r2SCAN meta-GGA gives an In atom (bonded to 6 O; 2.74 Å from the defect) at an O vacancy holding two H (charge +2; as one H on metal and a hydroxyl; the missing O was bonded to 1 In, 1 Ga and 1 Zn; nearest metals Zn at 1.9 Å, Ga at 1.9 Å, In at 2.3 Å, Ga at 3.3 Å and In at 3.7 Å) in amorphous In-Ga-Zn-O (In:Ga:Zn = 3:2:1) (remark: such values missed their lab check, which had only other elements; a learned potential made the glass) a ¹¹⁵In quadrupolar coupling constant C_Q of -291 MHz and an electric-field-gradient (EFG) asymmetry η of 0.60.
r2SCAN meta-GGA predicts that Ta on Al's site in IrAl in Pm-3m (remark: not checked against measurements; the ideal crystal is unstable in this method; may not be converged with the cell's size) has a defect formation energy of dissolved Ta, chemical potentials fixed by bulk Ta and bulk Al of 2.10 eV.
LAK on r²SCAN geometries predicts that an In atom (bonded to 4 O and 1 H; to 5 O without the defect; 1.91 Å from the defect) at an O vacancy holding one H (charge +1; as H on metal; the missing O was bonded to 1 In and 2 Zn; nearest metals Zn at 1.8 Å, In at 2.0 Å, Zn at 2.6 Å, Zn at 3.4 Å and Zn at 3.4 Å) in amorphous In-Ga-Zn-O (In:Ga:Zn = 2:1:3) (remark: such values missed their lab check, which had only other elements; a learned potential made the glass) has a ¹¹⁵In quadrupolar coupling constant C_Q of -307 MHz.
r2SCAN meta-GGA gives an O atom (bonded to 2 In and 1 Ga; 3.39 Å from the defect) at an O vacancy (charge 0; the missing O was bonded to 2 In and 1 Ga; nearest metals Ga at 1.4 Å, In at 2.0 Å, In at 2.0 Å, Ga at 3.1 Å and Zn at 3.1 Å) in reduced-density amorphous InGaZnO4 (ρ = 4.75 g cm⁻³) (remark: such values missed their lab check; a learned potential made the glass) a ¹⁷O quadrupole coupling C_Q (eQV_zz/h) of 4.40 MHz and an electric-field-gradient (EFG) asymmetry η of 0.88.